Crystal	Symmetry	System	Theory	Remark	Result
BaSn	R-3m	-	r2SCAN meta-GGA	doubtful	density of states within about 0.2 eV of the Fermi energy 0.706 states/eV per atom; average electron speed at the Fermi level 6.129 10⁵ m/s; energy per atom referenced to the P63/mmc structure 223.9 meV atom⁻¹
Pt4NiCd	P4/mmm	-	HSE06 hybrid DFT	-	density of states within about 0.2 eV of the Fermi energy 0.370 states/eV per atom; maximum atom-resolved spin moment 1.302 μ_B
Be4CsSb3	#123	-	mBEEF	-	density of states within about 0.2 eV of the Fermi energy 0.045 states/eV per atom
NiPd6Sn	#123	in the unit cell of Pd6NiGa	DFT (PBEsol)	-	density of states within about 0.2 eV of the Fermi energy 1.161 states/eV per atom
FeSe3U	#63	-	DFT (PBEsol)	doubtful	density of states within about 0.2 eV of the Fermi energy 1.769 states/eV per atom; spin polarization around the Fermi energy 36.15 %
CaGaZn2	#166	in the unit cell of CaCu2Ga	TM	-	density of states within about 0.2 eV of the Fermi energy 0.440 states/eV per atom; average electron speed at the Fermi level 6.708 10⁵ m/s
MoS6TiW	#156	-	HSE06+D3(BJ)	-	density of states within about 0.2 eV of the Fermi energy 0.111 states/eV per atom
GaNbZn	#194	-	r2SCAN meta-GGA	-	density of states within about 0.2 eV of the Fermi energy 0.735 states/eV per atom
CoNiW2P4	P-3m1	at 3 GPa	DFT (PBEsol)	-	density of states within about 0.2 eV of the Fermi energy 0.313 states/eV per atom
FeGa5Zr	#123	-	DFT (PBEsol)	-	density of states within about 0.2 eV of the Fermi energy 0.356 states/eV per atom
Cd2SeTe	#129	+3% [100] uniaxial strain, lateral dimensions fixed	DFT-LDA	-	density of states within about 0.2 eV of the Fermi energy 0.435 states/eV per atom
C5HfV4	#166	-	DFT (PBEsol)	-	density of states within about 0.2 eV of the Fermi energy 0.364 states/eV per atom